Compound, Space group, System, Functional, Frequency of the softest of the zone-centre optic and cell-doubling modes calculated with r2SCAN [1/cm]
AgCuZnSnTe4, I-4, -, r2SCAN, 30
CuHgTeI, Pna21, element: Cu, r2SCAN, 13
YInS3, Pnma, element: In, r2SCAN, 33